Simulation summary

## diamond cubic Si (space group Fd-3m), Al on Si's site next to Ga on Si's site, charge -1, spin 1/2, about C3v symmetry, nucleus: Si with 4 Si at 2.35 to 2.36 Å, 7.85 Å from the atom with the most spin, mean of 3 alike
HSE06 results
net spin on the atom (in its Voronoi cell): 0.010 electrons
net s spin on the atom (in its PAW sphere): 0.001 electrons
net p spin on the atom (in its PAW sphere): 0.004 electrons

## α-quartz SiO2 (space group P3221), C on Si's site, charge +1, spin 1/2, about C1 symmetry, nucleus: Si with 4 O at 1.61 to 1.62 Å, 4.15 Å from the atom with the most spin
DD-PBE0 on HSE06 geometries results
net spin on the atom (in its Voronoi cell): 0.000 electrons

## monoclinic hafnium dioxide (space group P2_1/c), S_O defect, charge +1, spin 1/2, on the O site with 3 Hf at a mean 2.08 Å, about C1 symmetry, nucleus: Hf with 6 O at 2.05 to 2.25 Å and 1 S at 2.43 Å, 2.43 Å from the atom with the most spin
PBEsol on HSE06 geometries results
remark: this charge is never the stable one
net spin on the atom (in its Voronoi cell): 0.015 electrons

## 4H-SiC (space group P63mc), N on C's site next to a vacancy of Si, 4H polytype, charge -1, spin 1, on the hexagonal site of C and the quasi-cubic site of Si, about Cs symmetry, nucleus: Si with 4 C at 1.82 to 1.90 Å, 1.82 Å from the atom with the most spin, mean of 2 alike, the higher in isotropic coupling's size of 2 such
PBEsol on HSE06 geometries results
net spin on the atom (in its Voronoi cell): 0.011 electrons

## β-Si3N4 (space group P63/m), interstitial Ta, charge 0, spin 1/2, about S6 symmetry, nucleus: Si with 4 N at 1.73 to 1.74 Å, 5.76 Å from the atom with the most spin, mean of 6 alike
r2SCAN on HSE06 geometries results
net spin on the atom (in its Voronoi cell): 0.000 electrons